TaNbO5 (Pmm2), Mo substituting for Nb (site 1 of 2), 1 in 4
functional: PBE
substitutional energy: 3.15 eV

(010) TiIrO4 surface (Cmmm), t_film = 12.9 Å
functional: PBEsol
mean NN distance: 1.936 Å
geometric slab thickness excluding atomic radii: 12.21 Å
shortest interatomic distance: 1.814 Å